First-principles data

[r²SCAN] Pd₂WTi₃ (space group Cmmm, no. 65), at 1.5 gigapascals: lowest optical-branch frequency at the BZ center (negative for an imaginary mode) = 98.77 cm⁻¹
[r2SCAN+SOC] TiRuGa (space group P-62m): ΔE_f = -0.6 eV atom⁻¹
[WC] NiPtTi₂Si₂ (space group Pmn2₁, no. 31) (remark: doubtful: the average over energy may be far from the value at the Fermi level itself, and can even change the other way): electronic DOS in a window of about ±0.4 eV centered on the Fermi energy = 0.489 states/eV per atom
[EAM (force field)] ZrTiTa4Mo6 (space group C2/m), at 7.5 GPa: cell volume per atom = 16 Å³/atom
[PET-MAD-S 1.6 (machine-learned potential)] Mg₃Au₂ (space group R3̄m, no. 166), in the unit cell of Au₂Ag₃: lowest optical-branch frequency at the BZ center (negative for an imaginary mode) = 33.57 cm⁻¹
[PET-OMat-S (machine-learned potential)] ordered Mg₀.₄Zn₀.₆ (space group R3̄m, no. 166) (remark: without LO-TO splitting): highest Γ-point phonon frequency = 226 cm⁻¹
[r2SCAN+D3(BJ)] chalcopyrite magnesium silicon arsenide (space group I4̄2d, no. 122), -1.5% (001) biaxial strain: total energy per atom referenced to zero strain = 2.547 meV per atom, average in-plane stress (tensile positive) = -1.191 GPa
[HSE] ordered Mg₀.₂₅Zn₀.₇₅S (space group C2/m, no. 12), in the unit cell of MgCd₃S₄ (remark: without LO-TO splitting): highest Γ-point phonon frequency = 290 cm⁻¹
[GLLB-SC] ordered Mg₀.₅Cd₀.₅Se (space group Pmc2₁, no. 26): theoretical E_gap = 3.0 eV
[GGA-PBEsol] InMg₂ (space group P6̄2m, no. 189), in the unit cell of Mg₂Ge: electronic DOS in a window of about ±0.2 eV centered on the Fermi energy = 0.455 states/eV per atom
[PET-OMAD-S (machine-learned potential)] SnGaPd (space group F4̄3m, no. 216): Hill-averaged shear modulus G_H = 20.27 GPa, E_VRH = 56.68 GPa, single-crystal elastic constant C11 = 116.5 GPa, single-crystal elastic constant C12 = 80.99 GPa, single-crystal elastic constant C44 = 22.13 GPa, Poisson's ratio (Voigt–Reuss–Hill average) = 0.398
[PBEsol+SOC] CuCo₂MnN (space group P4/mmm, no. 123): magnetic moment = 1.0 μ_B/atom